First-principles data

formula; symmetry; system; theory; calculated minimum direct energy gap [eV]
Y4O4SeTe; C2/m, no. 12; -; PBE+D3(BJ); 1.647
ZrCl4; P2/c; at 2 GPa; HSE06@PBE; 4.928